Task: estimate the OFR2 result for monoclinic Ni3Ag2CuO6 in C2/m, No. 12 (remark: doubtful: it includes the strain energy of another functional's geometry).
Answer: enthalpy of mixing ΔH_mix from the C2/m end members CuNiO2 and AgNiO2 36.59 meV per atom